First-principles data

When O6SnSr2Ti [Fm-3m] is calculated with WC, the highest zone-centre vibration of the computed cell is 825.9 cm⁻¹. When Cd2Pb6SSe6Te [I4mm] is calculated with PET-OMAD-S (machine-learned potential), the highest zone-centre vibration of the computed cell is 175.6 cm⁻¹. When Au8Mo3W [Imm2] is calculated with MACE-MPA-0 (machine-learned potential), the highest zone-centre vibration of the computed cell is 169.2 cm⁻¹ and the energy of mixing from MoAu2 and WAu2 in the Cmcm structure is -2.901 meV/atom. When Ag3Ba2PdZn4 [C222] is calculated with SevenNet-0 (machine-learned potential) (remark: doubtful: it relaxed to a cell whose proportions differ from the given one's by over 8%), the highest zone-centre vibration of the computed cell is 143.2 cm⁻¹. We ran BEEF-vdW on Tl2LiAgIBrCl2 [Pmm2] and found that its highest zone-centre vibration of the computed cell is 284.4 cm⁻¹. When Zn6GeO8 [Fm-3m] is calculated with PBEsol, the highest zone-centre vibration of the computed cell is 581.5 cm⁻¹, the Poisson's ratio (Hill average) is 0.333, the longitudinal speed of sound in a polycrystal is 6.232 km/s, the transverse speed of sound in a polycrystal is 3.116 km/s and the elastic Debye temperature is 478.7 K. We ran SevenNet-l3i5 (machine-learned potential) on PbGeN6Br2 [Pm] and found that its highest zone-centre vibration of the computed cell is 2215 cm⁻¹. We ran SevenNet-l3i5 (machine-learned potential) on SnSiO4 [I41md] and found that its highest zone-centre vibration of the computed cell is 839.3 cm⁻¹. When AlGaLa2O6 [P21/c] is calculated with r²SCAN, the highest zone-centre vibration of the computed cell is 745.5 cm⁻¹ and the energy of mixing from LaGaO3 and LaAlO3 in the Pnma structure is 4.150 meV/atom. When BaO32PbTa15 [R3] is calculated with MACE-MPA-0 (machine-learned potential), the highest zone-centre vibration of the computed cell is 859.8 cm⁻¹. We ran PET-MAD-S 1.6 (machine-learned potential) on Pb8Sn2S8TeSe [Amm2] and found that its highest zone-centre vibration of the computed cell is 249.2 cm⁻¹. When Cs2PtIClBr2 [Pm] is calculated with r²SCAN+D3(BJ), the highest zone-centre vibration of the computed cell is 297.5 cm⁻¹. When CaZnSO [Pmm2] is calculated with MACE-MPA-0 (machine-learned potential), the highest zone-centre vibration of the computed cell is 420.6 cm⁻¹. When Co3Cu6TiZr2 [Fmmm] is calculated with EAM (force field) (remark: doubtful: it relaxed to a cell whose proportions differ from the given one's by over 8%), the highest zone-centre vibration of the computed cell is 305.8 cm⁻¹ and the energy of mixing from ZrCoCu2 and TiCoCu2 in the I4/mmm structure is -6.023 meV/atom. When Pb3Se2SnTe2 [Fmm2] is calculated with PBEsol, the highest zone-centre vibration of the computed cell is 116.5 cm⁻¹ and the energy of mixing from Pb2SeTe and Sn2SeTe in the Pmm2 structure is 2.884 meV/atom. We ran MACE-MPA-0 (machine-learned potential) on Sr4MoWO8 [Cmmm] and found that its highest zone-centre vibration of the computed cell is 857.3 cm⁻¹. We ran SevenNet-0 (machine-learned potential) on SrCaScCuO6 [F-43m] and found that its highest zone-centre vibration of the computed cell is 724.1 cm⁻¹. When Pb2ScBiO6 [R-3] is calculated with SevenNet-l3i5+D3(BJ) (machine-learned potential), the highest zone-centre vibration of the computed cell is 667.5 cm⁻¹. We ran PET-MAD-S 1.6 (machine-learned potential) on Tl4CdHgSe4 [P2/m] and found that its highest zone-centre vibration of the computed cell is 265.1 cm⁻¹ and its energy of mixing from Tl2HgSe2 and Tl2CdSe2 in the Pbam structure is -0.056 meV/atom. We ran MACE-MPA-0 (machine-learned potential) on La2CoIr5Rh4 [Immm] and found that its highest zone-centre vibration of the computed cell is 220.7 cm⁻¹. We ran PET-OMAD-S (machine-learned potential) on HfTiGa4Al6 [I-42m] and found that its highest zone-centre vibration of the computed cell is 339.4 cm⁻¹. When Bi4Li4S3Se [Cm] is calculated with PET-OMAD-S+D3(BJ) (machine-learned potential), the highest zone-centre vibration of the computed cell is 422.6 cm⁻¹ and the energy of mixing from LiBiS and LiBiSe in the P21/m structure is -4.954 meV/atom. When Au2InAlTe4 [I-42m] is calculated with PET-OMat-S (machine-learned potential), the highest zone-centre vibration of the computed cell is 284.6 cm⁻¹. When BiIn4P3 [Imma] is calculated with PET-OMat-S (machine-learned potential), the highest zone-centre vibration of the computed cell is 309.7 cm⁻¹ and the energy of mixing from InBi and InP in the P42/mnm structure is 49.70 meV/atom. We ran SevenNet-0 (machine-learned potential) on Co6Fe6NiPt [Amm2] and found that its highest zone-centre vibration of the computed cell is 255.2 cm⁻¹. We ran SevenNet-0 (machine-learned potential) on Ag3CuNb4O12 [P1] and found that its highest zone-centre vibration of the computed cell is 859.5 cm⁻¹ and its energy of mixing from CuNbO3 and AgNbO3 in the P21/c structure is 15.93 meV/atom. When Ge5Se5S [Cm] is calculated with PET-OMat-S (machine-learned potential), the highest zone-centre vibration of the computed cell is 252.9 cm⁻¹ and the energy of mixing from Ge5Se6 and Ge5S6 in the C2/m structure is -2.598 meV/atom. We ran r²SCAN on Ge5Si3 [Amm2] and found that its highest zone-centre vibration of the computed cell is 430.5 cm⁻¹ and its energy of mixing from Si and Ge in the I4/mmm structure is 13.74 meV/atom. When Ir6STe3 [R3] is calculated with PET-OMAD-S (machine-learned potential), the highest zone-centre vibration of the computed cell is 250.3 cm⁻¹. We ran PET-OMat-S (machine-learned potential) on K2MnI5Cl [I4mm] and found that its highest zone-centre vibration of the computed cell is 303.9 cm⁻¹. When Cs3Li2RbSb2 [Pm] is calculated with PBEsol, the highest zone-centre vibration of the computed cell is 432.3 cm⁻¹, the median energy of the optical transitions is 2.715 eV and the energy of mixing from Cs2LiSb and Rb2LiSb in the Cmcm structure is 2.316 meV/atom. When In4LaRh3 [Im-3m] is calculated with SevenNet-l3i5 (machine-learned potential), the highest zone-centre vibration of the computed cell is 207.2 cm⁻¹.